First-principles data

With r2SCAN ΔSCF on r2SCAN+rVV10 geometries, we obtain for a surface O atom (bonded to Si, and to Sb of the adsorbate; 0.4 Å below the adsorbate-free surface's top heavy atom) beside the adsorbed product of the step O-Sb(OEt)2* + Te(SiMe3)2 → O-Sb(OEt)(Te(SiMe3))* + SiMe3(OEt) (earlier: Sb(OEt)3 binds at O-H and loses OEt as EtOH) on (101) surface of α-cristobalite SiO$_{2}$ with a single-silanol density of 4.9 nm⁻² (adsorbed at a surface density of 0.61 × 10¹⁴ per cm²) (remark: its lab check passed, but had no case like this; the product may have lower forms; less sure, as electrons probably drifted into a level that the hole pulls down) a binding energy E$_{b}$ of the oxygen 1s level with respect to the vacuum level of the surface without adsorbates (calibrated to one measured line) of 536.75 eV, an O 1s core-level shift with respect to the substrate line of -1.22 eV and a final-state contribution to the O 1s core-level shift relative to the substrate peak of -0.90 eV. Calculations on Ga incorporated on the P sublattice in cubic InP in F$\bar{4}$3m (charge +4, atom: In with 3 P at 2.49 to 2.55 Å and 1 Ga at 3.07 Å, 3.0 Å from the defect) with r2SCAN ΔSCF (remark: such values missed their lab check, which had only other elements; one k-point can split like atoms by about 0.3 eV) yield an In 3d core-electron binding energy shift (ΔCEBE) relative to the pristine lattice of 1.34 eV, an initial-state term of ΔE$_{B}$(In 3d) (defective minus perfect crystal) of 1.48 eV and a final-state contribution to the In 3d core-level shift relative to the perfect crystal of -0.14 eV. With rev-vdW-DF2, we obtain for the reaction Zn(C2H5)2* → Zn(C2H5)* + C2H5* on Mo(110) precovered with 5.3 Br per nm² (1.12 nm² cell) (remark: the layer rearranges into a higher form than its reference, and a lower one may exist) a d(Zn–C) at the transition state for the bond being cleaved of 2.42 angstrom, a ν$_{imag}$ of the transition state (magnitude, slab frozen) of 91 cm-1, a q$_{Bader}$(ads) at the TS of -0.33 e and a ZPVE correction to the forward barrier height of -0.02 eV. With HSE06 ΔSCF on r2SCAN+rVV10 geometries, we obtain for an O atom (in Cl2HOSi; bonded to H and Si; donating an H bond to O) of the adsorbed product of the step O-SiCl3* + H2O → O-SiCl2(OH)* + HCl (earlier: SiCl4 binds at O-H and loses Cl as HCl) on a-InGaZnO$_{4}$ functionalized with OH at 6.9 groups/nm² (adsorbed at a surface density of 0.86 × 10¹⁴ per cm²) (remark: not checked against measurements; one small patch, and a learned potential made the glass; the surface is metastable, as it has a lower form; the product may have lower forms) an O 1s binding energy shift relative to O bonded to 2 H in gas-phase H$_{2}$O of -3.03 eV. Calculations on O interstitial near the amorphous Al$_{2}$O$_{3}$/amorphous SiO$_{2}$ interface (0.7 Å deep in a-SiO$_{2}$ from interface 2, coordination 1 Al + 1 Si (q = +1), 1 Al + 1 Si (q = -2)) with TASK (remark: one site in one model; the defect moves or rebonds away from this site; its depth differs with its charge; the same calculation in HSE06 missed its lab check) yield an effective correlation energy U for defect charge q = 0 of 2.23 eV and an effective correlation energy U for defect charge q = -1 of 0.44 eV. With r2SCAN+rVV10, we obtain for a 6-atom Mg cluster on monolayer MoTe2 (lowest heaped or upright form) a shortest Mg-Mg distance in the cluster of 2.83 angstrom, a distance to the nearest surface Te atom of 3.03 angstrom, a net spin magnetization of the cluster by Hirshfeld partitioning of 0.3 μB and a binding energy of the cluster to the surface, relative to the free cluster in the same frozen geometry (positive if bound) of 2.49 eV. Calculations on the ligand-exchange pathway from SiHBr$_{3}$ + BH$_{3}$ to SiH$_{2}$Br$_{2}$ + BH$_{2}$Br in the gas phase with transition-state theory with Eckart tunneling on ωB97M-V//ωB97X-D3(BJ) (remark: not checked against measurements) yield a log10 per-collision reaction probability (HPL, 100 °C) of -11.5, a log10 per-collision reaction probability (HPL, 200 °C) of -10.0, a log10 per-collision reaction probability (HPL, 300 °C) of -9.0 and a log10 per-collision reaction probability (HPL, 400 °C) of -8.3. With LAK on r2SCAN geometries, we obtain for an O atom (bonded to 3 In and 2 Zn; to 3 In and 1 Zn without the defect; 3.06 Å from the defect) at interstitial H (charge -1; as a hydroxyl; nearest metals Ga at 2.4 Å, In at 2.6 Å, In at 2.7 Å, In at 2.7 Å and In at 3.2 Å) in amorphous oxide with a metal composition of In:Ga:Zn = 10:1:1 (remark: such values missed their lab check; a learned potential made the glass; metals trap two of the electrons, and in HSE06 such forms are almost never as stable as charge +1; includes a lasting rearrangement of the glass; the sign means little, as η is near 1) a nuclear quadrupole coupling constant C_Q of ¹⁷O of -1.88 MHz.